DFT results

Compound; Symmetry; Functional; Result
Ag₆ReCl₁₂; R-3, rhombohedral; r²SCAN+rVV10; "first-neighbor distance r(Re–Cl) 2.33 Å; first-neighbor distance r(Ag–Cl) 2.50 Å"
Zr₆MnAl₂; P-62m, hexagonal; r2SCAN; "first-neighbor distance r(Zr–Mn) 2.69 Å; first-neighbor distance r(Zr–Al) 2.98 Å"
CsAu₂F₇; C2/c, monoclinic; r2SCAN; "first-neighbor distance r(Au–F) 1.90 Å; first-neighbor distance r(Cs–F) 3.06 Å"
Cs₄Na₃CeF₁₂; Im-3m, cubic; r2SCAN; "first-neighbor distance r(Ce–F) 2.15 Å; first-neighbor distance r(Na–F) 2.27 Å; first-neighbor distance r(Cs–F) 3.21 Å"
EuBi₂; I4₁/amd, tetragonal; r²SCAN+rVV10; "closest Bi–Bi contact distance 3.19 Å; first-neighbor distance r(Eu–Bi) 3.38 Å"
Na₄Co₇O₁₄; P-6, hexagonal; r²SCAN+U; "first-neighbor distance r(Co–O) 1.85 Å; first-neighbor distance r(Na–O) 2.27 Å"
Fe₂CuAl; I4/mmm, tetragonal; r2SCAN; "first-neighbor distance r(Cu–Al) 2.50 Å; closest Fe–Fe contact distance 2.50 Å"
Na₃GaP₂; Ibam, orthorhombic; r2SCAN; "first-neighbor distance r(Ga–P) 2.43 Å; first-neighbor distance r(Na–P) 2.85 Å"
YCo₂; P6/mmm, hexagonal; r2SCAN; "closest Co–Co contact distance 2.24 Å; first-neighbor distance r(Y–Co) 3.02 Å"
Nb₁₂Ga₃Si; Pmmm, orthorhombic; r2SCAN; "closest Nb–Nb contact distance 2.51 Å; first-neighbor distance r(Nb–Si) 2.83 Å; first-neighbor distance r(Nb–Ga) 2.87 Å"
UPoO; P4/nmm, tetragonal; r²SCAN+rVV10; "first-neighbor distance r(U–O) 2.34 Å; first-neighbor distance r(U–Po) 3.31 Å"
YPt₂Zn₂; P2₁/m, monoclinic; r2SCAN; "first-neighbor distance r(Pt–Zn) 2.52 Å; first-neighbor distance r(Y–Pt) 2.91 Å"
NaGaUCl₆; P-31c, trigonal; r²SCAN+U; "first-neighbor distance r(U–Cl) 2.64 Å; first-neighbor distance r(Na–Cl) 2.80 Å; first-neighbor distance r(Ga–Cl) 3.02 Å"
NiPdF₂; R-3m, rhombohedral; r²SCAN+U+rVV10; "first-neighbor distance r(Ni–F) 1.98 Å; first-neighbor distance r(Pd–F) 2.84 Å"
YF₃; Cmcm, orthorhombic; r2SCAN; first-neighbor distance r(Y–F) 2.30 Å
Ti4Rh4Pt5; I4/m; r2SCAN; "first-neighbor distance r(Ti–Rh) 2.57 Å; first-neighbor distance r(Ti–Pt) 2.67 Å"
Sr₃AlTi₂O₉; P-3m1, trigonal; r2SCAN; "first-neighbor distance r(Al–O) 1.91 Å; first-neighbor distance r(Ti–O) 1.93 Å; first-neighbor distance r(Sr–O) 2.73 Å"
C₆H₈N₂O₄; P2₁/c, monoclinic; r²SCAN+rVV10; "first-neighbor distance r(C–H) 1.08 Å; first-neighbor distance r(O–N) 1.23 Å; closest C–C contact distance 1.35 Å"
La₄As₃Se; P2/c, monoclinic; r²SCAN+rVV10; "first-neighbor distance r(La–As) 3.03 Å; first-neighbor distance r(La–Se) 3.11 Å"
Rb₄Au₂BiP; Amm2, orthorhombic; r²SCAN+rVV10; "first-neighbor distance r(Au–P) 2.38 Å; first-neighbor distance r(Au–Bi) 2.75 Å; closest Rb–Rb contact distance 3.46 Å; first-neighbor distance r(Rb–P) 3.55 Å"
Sr₂Pt₄InSb₃; P-4m2, tetragonal; r2SCAN; "first-neighbor distance r(Pt–Sb) 2.63 Å; first-neighbor distance r(Pt–In) 2.70 Å; first-neighbor distance r(Sr–Pt) 3.48 Å"
Sc3Fe7Cu2; R-3m; r2SCAN; "closest Fe–Fe contact distance 2.46 Å; first-neighbor distance r(Fe–Cu) 2.50 Å; first-neighbor distance r(Sc–Fe) 2.84 Å; first-neighbor distance r(Sc–Cu) 2.85 Å"
IrPtZnGa; F-43m, cubic; r2SCAN; "first-neighbor distance r(Ir–Ga) 2.63 Å; first-neighbor distance r(Ir–Zn) 2.63 Å; first-neighbor distance r(Pt–Zn) 2.63 Å"
Na₃TlF₇; Cm, monoclinic; r2SCAN; "first-neighbor distance r(Tl–F) 2.14 Å; first-neighbor distance r(Na–F) 2.24 Å"